Simulation summary

crystal & case & functional & remark & isotropic ²⁹Si hyperfine coupling a [MHz] & axial ²⁹Si hyperfine coupling b (A∥ = a + 2b) [MHz] \\
\hline
diamond cubic Si & zinc substitutional paired with a zinc substitutional, charge -1, spin 1/2, about C2h symmetry, nucleus: Si with 4 Si at 2.34 to 2.36 Å, 3.8 Å from the atom with the most spin, mean of 4 alike & r²SCAN on HSE06 geometries & probably depends on the cell's size; the isotropic part lacks core polarization & -4.97 & -1.83 \\